DFT results

Task: estimate the RPBE result for ordered Ga0.5Al0.5As0.5Sb0.5 in P3m1 (at 4 GPa) (remark: doubtful: the gap is so narrow that the bands may be crossed or inverted).
Answer: theoretical smallest direct gap 0.059 eV

Task: estimate the DFT (LDA) result for Al2AsBi in P3m1.
Answer: volume 26.6 Å³ per atom

Task: estimate the DFT-PBEsol result for Mg5O7Zn2 in C2/m (+1.5% [010] uniaxial strain).
Answer: volume 9.5 Å³ per atom

Task: estimate the PBE+U result for CrMnO8V2 in C2/m.
Answer: volume 12.5 Å³ per atom

Task: estimate the MS2 result for Ga2RuSc4Zn in R-3m (remark: doubtful: it includes the strain energy of another functional's geometry).
Answer: energy of formation -0.60 eV per atom

Task: estimate the DFT-PBEsol result for ordered Sn0.25Ge0.75 in R3m (-2% [0001] uniaxial strain).
Answer: mean transverse strain 0.418 %

Task: estimate the DFT (r2SCAN) result for CCrNW in P3m1 (remark: doubtful: it includes the strain energy of another functional's geometry).
Answer: energy of formation -0.25 eV per atom

Q: What does SevenNet-0 (machine-learned potential) give for wurtzite GaP (biaxially strained by +0.8% in the (10-10) plane)?
A: The energy relative to the unstrained cell is 1.013 meV/atom and the mean in-plane stress, positive in tension is 0.971 GPa.

Task: estimate the DFT-PBE result for YGa3N4 in Cmmm.
Answer: density 6.605 g/cm³, mean distance to the nearest neighbour 2.149 Å, lattice constant a 6.337 Å, lattice constant b 8.723 Å, lattice constant c 3.221 Å and mean distance from the Ga site to its 6 nearest neighbours 2.205 Å

Task: estimate the DFT-PBEsol result for orthorhombic CaF2 (-3% [010] uniaxial strain).
Answer: mean electron mass 0.58 electron masses

Task: estimate the CHGNet 0.3.0 (machine-learned potential) result for a sheet of TaS2 (+1% biaxial strain in its plane) (remark: without LO-TO splitting).
Answer: top optical phonon 330 cm⁻¹

Q: What does MACE-MPA-0 (machine-learned potential) give for Sr3Cr2O5Br2 in I4/mmm?
A: The lowest optical phonon at the zone centre (negative if imaginary) is 31.63 cm⁻¹.